Q: What does LAK on r2SCAN geometries give for an O atom (bonded to 2 In, 1 Ga and 1 Zn at 1.97 to 2.24 Å) in amorphous InGaZnO4 (cooled at 3 K/ps) (defect-free, quenched sample 8) (remark: such values missed their lab check; a learned potential made the glass; the sign means little, as η is near 1)?
A: The quadrupole coupling C_Q of ¹⁷O is 1.91 MHz.